Compound & Symmetry & Case & Method & Energy relative to the unstrained cell [meV/atom] & Uniaxial stress, positive in tension [GPa] \\
\hline
antimony tritelluride & Pnma, #62 & +2.4% uniaxial strain along [001] & PBE+D3(BJ) & 2.149 & 0.920 \\